Computed values

α-SnS (space group Pnma), neutral Sn-on-S antisite, 32-atom cell / rVV10 / average nearest-neighbor outward relaxation at the defect site: 0.186 angstrom / largest host-atom relaxation distance: 0.329 angstrom
cubic NbRu2Ti (space group Fm-3m), neutral V(Nb), 32 atoms/cell / DFT-PBEsol / average nearest-neighbor outward relaxation at the defect site: -0.005 angstrom / largest host-atom relaxation distance: 0.108 angstrom
tetragonal ordered Ta0.5Nb0.5C (space group P4/mmm), neutral Nb(Ta), 32 atoms/cell / DFT-PBEsol / average nearest-neighbor outward relaxation at the defect site: 0.011 angstrom / largest host-atom relaxation distance: 0.011 angstrom
Ta2NbC3 (space group P-6m2), neutral Ta vacancy (site 1 of 3), 36-atom cell / DFT-r2SCAN / average nearest-neighbor outward relaxation at the defect site: 0.082 angstrom / largest host-atom relaxation distance: 0.124 angstrom
trigonal MoN4NbTi2 (space group P3m1), neutral Ti(Mo), 32 atoms/cell / DFT-PBE / average nearest-neighbor outward relaxation at the defect site: -0.004 angstrom / largest host-atom relaxation distance: 0.027 angstrom
Ga4Al3As7 (space group Cm), neutral Al vacancy (site 1 of 3), 42-atom cell / DFT-PBE / average nearest-neighbor outward relaxation at the defect site: -0.216 angstrom / largest host-atom relaxation distance: 0.284 angstrom
orthorhombic O6PbSrTi2 (space group Amm2), neutral V(O) (site 2 of 4), 30 atoms/cell / DFT-PBEsol / average nearest-neighbor outward relaxation at the defect site: 0.116 angstrom / largest host-atom relaxation distance: 0.238 angstrom
orthorhombic InN4Sc2Y (space group Pmm2), neutral V(Y), 32 atoms/cell / DFT-PBE / average nearest-neighbor outward relaxation at the defect site: 0.128 angstrom / largest host-atom relaxation distance: 0.234 angstrom
tetragonal CGeSi2 (space group P-4m2), neutral Si(Ge), -1% biaxial strain in the (001) plane of the ordered structure, 32-atom supercell / DFT-PBE / average nearest-neighbor outward relaxation at the defect site: -0.037 angstrom / largest host-atom relaxation distance: 0.037 angstrom
tetragonal ordered Ba0.5Sr0.5TaO3 (space group P4/mmm), neutral V(O) (site 2 of 3), 30 atoms/cell / DFT-r2SCAN / average nearest-neighbor outward relaxation at the defect site: -0.112 angstrom / largest host-atom relaxation distance: 0.112 angstrom
trigonal AlAsGaN (space group P3m1), neutral Ga(Al) (site 1 of 3), 36 atoms/cell / DFT-PBE / average nearest-neighbor outward relaxation at the defect site: 0.733 angstrom / largest host-atom relaxation distance: 0.737 angstrom
orthorhombic AgBiK2 (space group Cmcm), neutral Ag(Bi), 32 atoms/cell / DFT-PBE / average nearest-neighbor outward relaxation at the defect site: -0.085 angstrom / largest host-atom relaxation distance: 0.175 angstrom
trigonal ordered Sn0.0625Ge0.8125Si0.125 (space group P3m1), neutral V(Sn), 64 atoms/cell / DFT-PBE / average nearest-neighbor outward relaxation at the defect site: -0.534 angstrom / largest host-atom relaxation distance: 0.633 angstrom
Ti3Nb2CN4 (space group Cm), neutral N vacancy (site 4 of 4), 30-atom cell / DFT-r2SCAN / average nearest-neighbor outward relaxation at the defect site: 0.083 angstrom / largest host-atom relaxation distance: 0.118 angstrom
monoclinic As2Te3 (space group C2/m), neutral V(Te) (site 2 of 3), 30 atoms/cell / PBE+D3(BJ) / average nearest-neighbor outward relaxation at the defect site: 0.155 angstrom / largest host-atom relaxation distance: 0.660 angstrom
Ga2Al3As3Sb2 (space group Cm), neutral As vacancy (site 3 of 3), 30-atom cell / DFT-PBEsol / average nearest-neighbor outward relaxation at the defect site: -0.403 angstrom / largest host-atom relaxation distance: 1.056 angstrom